| compound | symmetry | system | functional | remark | result |
|---|---|---|---|---|---|
| AuCuBi2O2Se2 | P-4m2 | - | r²SCAN | - | direction-averaged hole mass m_h (harmonic mean) 0.413 m_0 |
| tetragonal Ca2Ta2Ni11Pd | I4/mmm, no. 139 | - | LDA | doubtful: it includes the strain energy of another functional's geometry | ΔH_f -0.1 eV/atom |
| orthorhombic Ru3CoAgAl4 | Fmm2, no. 42 | +2.4% isotropic strain within the (001) plane | r²SCAN | doubtful: the average over energy may be far from the value at the Fermi level itself, and can even change the other way | DOS near E_F (about ±0.2 eV) 0.353 states/eV per atom |
| tetragonal Zn5CrNi2O8 | P4/mmm, no. 123 | - | r²SCAN | - | net magnetic moment μ 0.5 Bohr magnetons per atom |